amorphous In-Ga oxide (In:Ga = 1:2), O atom (bonded to 2 In and 2 Ga; 2.42 Å from the defect) at an O vacancy holding one H (charge -1; as H on metal; the missing O was bonded to 1 In and 2 Ga; nearest metals Ga at 1.5 Å, In at 1.6 Å, Ga at 2.3 Å, Ga at 3.3 Å and In at 3.4 Å) by r²SCAN (remark: such values missed their lab check; a learned potential made the glass; metals trap two of the electrons, and in HSE06 such forms are almost never as stable as charge +1) -> nuclear quadrupole coupling constant C_Q of ¹⁷O 2.39 MHz, quadrupolar asymmetry parameter ηQ 0.84
indium zinc oxide (amorphous, 1 In per 2 Zn), O atom (bonded to 1 In and 3 Zn; 3.03 Å from the defect) at two interstitial H from a split H2 (charge 0; as one H on metal and a hydroxyl; the metals nearest to either H are Zn at 1.6 Å, Zn at 2.4 Å, Zn at 2.4 Å, Zn at 2.5 Å and In at 2.6 Å) by HSE06 on r2SCAN geometries (remark: such values missed their lab check; a learned potential made the glass) -> nuclear quadrupole coupling constant C_Q of ¹⁷O -1.11 MHz
In-Ga-Zn oxide (amorphous, 5:1:6 metal atomic ratio), O atom (bonded to 1 In and 3 Zn; 3.12 Å from the defect) at interstitial H (charge -1; as a hydroxyl; nearest metals Zn at 2.2 Å, Zn at 2.4 Å, In at 2.5 Å, Zn at 2.7 Å and In at 2.7 Å) by HSE06 on r2SCAN geometries (remark: such values missed their lab check; a learned potential made the glass; it may ionize in a larger cell; metals trap two of the electrons, and in HSE06 such forms are almost never as stable as charge +1) -> nuclear quadrupole coupling constant C_Q of ¹⁷O 1.06 MHz
In-Ga-Zn oxide (amorphous, 1:4:1 metal atomic ratio), O atom (bonded to 2 Ga and 1 Zn; 3.90 Å from the defect) at interstitial H (charge -1; as a hydroxyl; nearest metals Ga at 2.3 Å, Ga at 2.4 Å, Ga at 2.6 Å, Ga at 2.7 Å and Ga at 2.8 Å) by LAK on r2SCAN geometries (remark: such values missed their lab check; a learned potential made the glass; metals trap two of the electrons, and in HSE06 such forms are almost never as stable as charge +1; includes a lasting rearrangement of the glass) -> nuclear quadrupole coupling constant C_Q of ¹⁷O 5.27 MHz
amorphous Ga-Zn oxide (Ga:Zn = 1:5), O atom (bonded to 4 Zn; 3.87 Å from the defect) at an O vacancy with one H 2.3 Å away (charge -1; as H on metal; the missing O was bonded to 2 Ga and 1 Zn; the metals nearest to the vacant site are Ga at 1.6 Å, Ga at 1.8 Å, Zn at 2.5 Å, Zn at 2.9 Å and Zn at 3.3 Å) by r²SCAN (remark: such values missed their lab check; a learned potential made the glass; metals trap two of the electrons, and in HSE06 such forms are almost never as stable as charge +1) -> nuclear quadrupole coupling constant C_Q of ¹⁷O -1.45 MHz, quadrupolar asymmetry parameter ηQ 0.79
amorphous In-Ga-Zn oxide (In:Ga:Zn = 1:3:2), O atom (bonded to 2 In and 2 Zn; 2.92 Å from the defect) at an O vacancy (charge +2; the missing O was bonded to 1 In, 2 Ga and 1 Zn; nearest metals In at 2.0 Å, Ga at 2.3 Å, Zn at 2.4 Å, Ga at 2.4 Å and In at 2.7 Å) by LAK on r2SCAN geometries (remark: such values missed their lab check; a learned potential made the glass; includes a lasting rearrangement of the glass) -> nuclear quadrupole coupling constant C_Q of ¹⁷O -1.68 MHz
In-Ga-Zn oxide (amorphous, 1:1:2 metal atomic ratio), O atom (bonded to 2 Ga and 1 Zn; 3.48 Å from the defect) at interstitial H (charge -1; as a hydroxyl; nearest metals Ga at 2.3 Å, Zn at 2.4 Å, In at 3.0 Å, Ga at 3.1 Å and In at 3.1 Å) by HSE06 on r2SCAN geometries (remark: such values missed their lab check; a learned potential made the glass; it may ionize in a larger cell; metals trap two of the electrons, and in HSE06 such forms are almost never as stable as charge +1) -> nuclear quadrupole coupling constant C_Q of ¹⁷O 4.79 MHz
indium zinc oxide (amorphous, 1 In per 5 Zn), O atom (bonded to 4 Zn at 1.93 to 1.99 Å), undefected host, quenched structure no. 6 by HSE06 on r2SCAN geometries (remark: such values missed their lab check; a learned potential made the glass) -> nuclear quadrupole coupling constant C_Q of ¹⁷O 3.70 MHz
indium gallium oxide (amorphous, 1 In per 5 Ga), O atom (bonded to 3 Ga; 2.97 Å from the defect) at an O vacancy (charge +2; the missing O was bonded to 1 In and 2 Ga; nearest metals Ga at 2.1 Å, In at 2.3 Å, Ga at 3.1 Å, Ga at 3.5 Å and In at 3.6 Å) by HSE06 on r2SCAN geometries (remark: such values missed their lab check; a learned potential made the glass) -> nuclear quadrupole coupling constant C_Q of ¹⁷O 6.53 MHz
indium zinc oxide (amorphous, 2 In per 1 Zn), O atom (bonded to 4 In at 2.13 to 2.23 Å), undefected host, quenched structure no. 5 by HSE06 on r2SCAN geometries (remark: such values missed their lab check; a learned potential made the glass) -> nuclear quadrupole coupling constant C_Q of ¹⁷O -2.33 MHz
amorphous In-Ga-Zn oxide (In:Ga:Zn = 1:3:6), O atom (bonded to 1 Ga and 2 Zn; 2.52 Å from the defect) at interstitial H (charge -1; as a hydroxyl; nearest metals Ga at 2.3 Å, Zn at 2.3 Å, Zn at 2.6 Å, Zn at 2.7 Å and Zn at 2.8 Å) by HSE06 on r2SCAN geometries (remark: such values missed their lab check; a learned potential made the glass; metals trap two of the electrons, and in HSE06 such forms are almost never as stable as charge +1) -> nuclear quadrupole coupling constant C_Q of ¹⁷O 4.64 MHz
amorphous In-Ga-Zn oxide (In:Ga:Zn = 1:2:1), O atom (bonded to 1 In, 1 Ga and 1 Zn; 2.90 Å from the defect) at an O vacancy holding one H (charge -1; as H on metal; the missing O was bonded to 1 In and 2 Ga; nearest metals Ga at 1.7 Å, Ga at 2.1 Å, Ga at 2.5 Å, In at 3.2 Å and In at 3.4 Å) by r²SCAN (remark: such values missed their lab check; a learned potential made the glass; metals trap two of the electrons, and in HSE06 such forms are almost never as stable as charge +1; includes a lasting rearrangement of the glass) -> nuclear quadrupole coupling constant C_Q of ¹⁷O -3.78 MHz, quadrupolar asymmetry parameter ηQ 0.57
gallium zinc oxide (amorphous, 1 Ga per 1 Zn), O atom (bonded to 1 Ga and 2 Zn; 3.23 Å from the defect) at interstitial H (charge +1; as a hydroxyl; nearest metals Ga at 2.4 Å, Ga at 2.5 Å, Ga at 2.6 Å, Zn at 2.9 Å and Zn at 3.1 Å) by LAK on r2SCAN geometries (remark: such values missed their lab check; a learned potential made the glass; includes a lasting rearrangement of the glass) -> nuclear quadrupole coupling constant C_Q of ¹⁷O 4.79 MHz
gallium zinc oxide (amorphous, 5 Ga per 1 Zn), O atom (bonded to 3 Ga; 3.21 Å from the defect) (the higher in coupling of 2 such) at an O vacancy (charge 0; the missing O was bonded to 3 Ga; nearest metals Ga at 1.6 Å, Ga at 1.6 Å, Ga at 2.9 Å, Zn at 3.7 Å and Ga at 3.7 Å) by LAK on r2SCAN geometries (remark: such values missed their lab check; a learned potential made the glass) -> nuclear quadrupole coupling constant C_Q of ¹⁷O 5.49 MHz
amorphous In-Zn oxide (In:Zn = 1:1), O atom (bonded to 3 In and 1 Zn; 2.79 Å from the defect) at an O vacancy holding one H (charge +1; as H on metal; the missing O was bonded to 3 In; nearest metals In at 1.9 Å, In at 2.3 Å, In at 2.6 Å, Zn at 3.3 Å and Zn at 3.3 Å) by LAK on r2SCAN geometries (remark: such values missed their lab check; a learned potential made the glass; includes a lasting rearrangement of the glass) -> nuclear quadrupole coupling constant C_Q of ¹⁷O -1.71 MHz
amorphous Ga-Zn oxide (Ga:Zn = 1:2), O atom (bonded to 1 Ga and 3 Zn at 1.84 to 2.14 Å), defect-free, quenched sample 4 by HSE06 on r2SCAN geometries (remark: such values missed their lab check; a learned potential made the glass) -> nuclear quadrupole coupling constant C_Q of ¹⁷O -1.63 MHz